Computed values

formula & symmetry & theory & remark & result \\
\hline
monoclinic K$_{2}$Te$_{2}$O$_{5}$ & P2$_{1}$/c & DFT-r2SCAN & - & ε$_{inf}$ 3.37; ε$_{0}$ − ε$_{∞}$ 9.68; refractive index 1.84; birefringence magnitude 0.158; reflectance in the transparent region below the gap 0.087; optical polarizability 17.1 Å³ per formula unit \\
BiScO3 & C2/m & DFT-HSE06 & - & ε$_{inf}$ 4.87; refractive index 2.21; birefringence magnitude 0.060; reflectance in the transparent region below the gap 0.142; optical polarizability 9.62 Å³ per formula unit \\
monoclinic Ni(NO$_{3}$)$_{2}$·2H$_{2}$O & P2$_{1}$/c & r2SCAN+U+rVV10 and HSE06 & - & ε$_{inf}$ 2.58; ε$_{0}$ − ε$_{∞}$ 2.35; refractive index 1.60; birefringence magnitude 0.157; reflectance in the transparent region below the gap 0.054; optical polarizability 11.2 Å³ per formula unit \\
RbI3 & Pnma & DFT-HSE06 & - & ε$_{inf}$ 4.40; refractive index 2.10; birefringence magnitude 0.601; reflectance in the transparent region below the gap 0.126; optical polarizability 21.7 Å³ per formula unit \\
triclinic CuMg$_{2}$(PO$_{4}$)$_{2}$ & P-1 & DFT-HSE06 & - & ε$_{inf}$ 2.75; refractive index 1.66; birefringence magnitude 0.110; reflectance in the transparent region below the gap 0.061; optical polarizability 12.6 Å³ per formula unit \\
spinel CdIn$_{2}$O$_{4}$ & Fd-3m & DFT-r2SCAN & - & ε$_{inf}$ 4.38; ε$_{0}$ − ε$_{∞}$ 5.95; refractive index 2.09; birefringence magnitude 0.000; reflectance in the transparent region below the gap 0.125; optical polarizability 12.3 Å³ per formula unit \\
monoclinic GaP$_{3}$O$_{9}$ & P2$_{1}$/c & DFT-HSE06 & - & ε$_{inf}$ 2.24; refractive index 1.50; birefringence magnitude 0.014; reflectance in the transparent region below the gap 0.040; optical polarizability 13.2 Å³ per formula unit \\
tetragonal NiNbO$_{4}$ & I4$_{1}$md & r2SCAN+U and HSE06 & - & ε$_{inf}$ 7.16; ε$_{0}$ − ε$_{∞}$ 59.0; refractive index 2.68; birefringence magnitude 0.583; reflectance in the transparent region below the gap 0.208; optical polarizability 10.3 Å³ per formula unit \\
Rb3P6N11 & P4132 & DFT-r2SCAN & - & ε$_{inf}$ 3.32; ε$_{0}$ − ε$_{∞}$ 4.36; refractive index 1.82; birefringence magnitude 0.000; reflectance in the transparent region below the gap 0.085; optical polarizability 30.4 Å³ per formula unit \\
rhombohedral Mg$_{2}$Pt$_{3}$O$_{8}$ & R-3m & DFT-r2SCAN & - & ε$_{inf}$ 5.38; ε$_{0}$ − ε$_{∞}$ 4.06; refractive index 2.32; birefringence magnitude 0.436; reflectance in the transparent region below the gap 0.158; optical polarizability 21.6 Å³ per formula unit \\
monoclinic In$_{2}$Se$_{2}$S & C2/m & r2SCAN and r2SCAN+rVV10 & - & ε$_{inf}$ 6.89; ε$_{0}$ − ε$_{∞}$ 5.38; refractive index 2.62; birefringence magnitude 0.313; reflectance in the transparent region below the gap 0.201; optical polarizability 21.4 Å³ per formula unit \\
monoclinic Cu$_{2}$HfSe$_{3}$ & C2/m & DFT-HSE06 & - & ε$_{inf}$ 8.27; refractive index 2.88; birefringence magnitude 0.292; reflectance in the transparent region below the gap 0.234; optical polarizability 21.2 Å³ per formula unit \\
trigonal CsAl(SO$_{4}$)$_{2}$ & P-3m1 & DFT-r2SCAN & has imaginary modes & ε$_{inf}$ 2.29; refractive index 1.51; birefringence magnitude 0.001; reflectance in the transparent region below the gap 0.042; optical polarizability 13.3 Å³ per formula unit; ω$_{LO}$,max 1305 cm-1 \\
hexagonal Ga(IO$_{3}$)$_{3}$ & P6$_{3}$ & DFT-r2SCAN & - & ε$_{inf}$ 3.84; ε$_{0}$ − ε$_{∞}$ 4.25; refractive index 1.96; birefringence magnitude 0.103; reflectance in the transparent region below the gap 0.105; optical polarizability 22.2 Å³ per formula unit \\
Ag3ZnF8 & Cm & DFT-HSE06 & - & ε$_{inf}$ 3.21; refractive index 1.79; birefringence magnitude 0.465; reflectance in the transparent region below the gap 0.080; optical polarizability 19.9 Å³ per formula unit \\
Ba3Ca2Ge2N6 & C2/c & DFT-r2SCAN & - & ε$_{inf}$ 5.50; ε$_{0}$ − ε$_{∞}$ 14.2; refractive index 2.35; birefringence magnitude 0.043; reflectance in the transparent region below the gap 0.162; optical polarizability 33.9 Å³ per formula unit \\